Simulation summary

We ran r2SCAN+rVV10 on Au replacing Ni (site 1 of 4) in Ni4Ti4Ge3Si [Pm] (1 in 8) and found that its density of states within about 0.4 eV of the Fermi energy is 0.536 states/eV per atom.